transition-state theory on ωB97M-V//r2SCAN+rVV10 gives the reaction MoOF3* + H2 → MoHF3(OH)* on SiOCH modeled as methylated amorphous SiO2 with 2.8 Si-CH3 and 1.4 OH groups per nm², following O-H* + MoOF4 → O-MoOF3* + HF (at a gas pressure of 10 Pa, in a 1.45 nm² simulation cell) (remark: not checked against measurements; one patch of a glass that a learned potential made; the adsorbed and transition states count from slightly different forms of the surface; the product can fall back, so it assumes a further step that takes 1 s; the reference surface relaxed to a lower form; the slab may have a lower form; with estimated vibrations) a log10(r_net / s⁻¹) per site at 150 °C, competing reactions neglected of -24.8, a log10(r_net / s⁻¹) per site at 250 °C, competing reactions neglected of -21.9, a log10(r_net / s⁻¹) per site at 350 °C, competing reactions neglected of -20.2 and a log10(r_net / s⁻¹) per site at 450 °C, competing reactions neglected of -19.1.